(010) SnGeSeTe surface (No. 9), 8.4 Å slab | MACE-MPA-0 (machine-learned potential) | surface energy 0.16 J/m²
(101) Sn₂AgRh₂ surface (No. 127), 11.4 Å slab | r2SCAN+D3(BJ)-ATM | surface energy 1.49 J/m²
(100) AlAuCa surface (No. 129), 6.4 Å slab | MS-B86bl (remark: doubtful: it includes the strain energy of another functional's geometry) | surface energy 0.98 J/m²
HfRuPdGa (I-4m2), (100) surface, 4.2 Å film | HSEsol (remark: doubtful: it includes the strain energy of another functional's geometry) | surface energy 2.04 J/m²
(112̄0) Zn₂Au₂YMg surface (No. 164), 4.4 Å slab | r2SCAN+D3(BJ) | surface energy 1.39 J/m²
(110) chalcopyrite CuBSe₂ surface, 5.6 Å slab | HSE06 hybrid DFT | surface energy 0.27 J/m²
(110) Ag₃Y₂Ba surface (No. 123), 10.5 Å slab | DFT (PBEsol) | surface energy 0.84 J/m²
(112̄0) Hg₂NaRbBr₆ surface (No. 148), 10.7 Å slab | r2SCAN+D3(BJ) | surface energy 0.16 J/m²
(101) Bi₂NiTi₄ surface (No. 140), 10.8 Å slab | BEEF-vdW (remark: doubtful: it includes the strain energy of another functional's geometry) | surface energy 1.44 J/m²
(110) tantalum diboride surface (No. 141), 11.2 Å slab | N12 (remark: doubtful: it includes the strain energy of another functional's geometry) | surface energy 2.33 J/m²
(100) ScY₄Sb₅ surface (No. 87), 14.4 Å slab | DFT (PBEsol) | surface energy 0.88 J/m²
(001) ZrLu₂O₅ surface (No. 63), 16.1 Å slab | mBEEF (remark: doubtful: it includes the strain energy of another functional's geometry) | surface energy 1.35 J/m²
Sc4Au2CuGa (R-3m), (11-20) surface, 7.0 Å film | HSE12s (remark: doubtful: it includes the strain energy of another functional's geometry) | surface energy 1.26 J/m²
(010) Zr₂Sc₂O₇ surface (No. 12), 13.3 Å slab | rigid-ion Morse (force field) | surface energy 1.32 J/m²
(010) SnPdS surface (No. 29), 12.2 Å slab | SCAN+rVV10 (remark: doubtful: this method may have relaxed the cell to another structure than the given one) | surface energy 1.11 J/m²
(110) Sn₄Co surface (No. 142), 6.5 Å slab | r2SCAN meta-GGA (remark: doubtful) | surface energy 0.68 J/m²
(100) CdCa₂AsSb surface (No. 36), 4.4 Å slab | DFT (PBEsol) | surface energy 0.74 J/m²
(010) Al₅As₃Sb₂ surface (No. 44), 10.4 Å slab | r2SCAN meta-GGA | surface energy 0.67 J/m²
(100) CrCuSrAs₂ surface (No. 119), 8.0 Å slab | MACE-MPA-0 (machine-learned potential) | surface energy 0.73 J/m²
(010) CuNiPdLa₂ surface (No. 11), 4.1 Å slab | r2SCAN meta-GGA | surface energy 1.02 J/m²
(112̄0) Ga₂Cu₃NiHf₂ surface (No. 156), 10.3 Å slab | HSE06 hybrid DFT (remark: doubtful: it includes the strain energy of another functional's geometry) | surface energy 1.96 J/m²
(110) ScSbSe surface (No. 129), 8.0 Å slab | HISS (remark: doubtful: it includes the strain energy of another functional's geometry) | surface energy 0.48 J/m²
IrCo6Ni5 (Immm), (001) surface, 10.4 Å film | DFT (PBEsol) | surface energy 2.85 J/m²
(112̄0) Cd₄MgSe₂Te₃ surface (No. 160), 8.9 Å slab | DFT (PBEsol) | surface energy 0.28 J/m²
(010) Cd₃Se₂Te surface (No. 44), 19.8 Å slab | bond-order (force field) | surface energy 0.71 J/m²
(100) RhLaMgSi₂ surface (No. 119), 8.2 Å slab | HSE06 hybrid DFT (remark: doubtful: it includes the strain energy of another functional's geometry) | surface energy 1.44 J/m²
(110) Ag₄TeSe₅ surface (No. 87), 18.5 Å slab | rMS-RPBEl (remark: doubtful: it includes the strain energy of another functional's geometry) | surface energy 0.21 J/m²
Ag2CuInSe4 (I-42m), (100) surface, 7.1 Å film | PET-OMAD-S (machine-learned potential) | surface energy 0.26 J/m²
(001) NiMoB₂ surface (No. 62), 4.5 Å slab | DFT (PBEsol) | surface energy 2.54 J/m²
(110) Co₃Rh surface (No. 123), 5.4 Å slab | DFT-LDA (remark: doubtful: it includes the strain energy of another functional's geometry) | surface energy 3.28 J/m²
(010) CdAg₂SiSSe₃ surface (No. 8), 4.1 Å slab | HSE06 hybrid DFT | surface energy 0.31 J/m²
(010) Cu₄Pd surface (No. 12), 3.7 Å slab | HSE06 hybrid DFT (remark: doubtful: it includes the strain energy of another functional's geometry) | surface energy 1.45 J/m²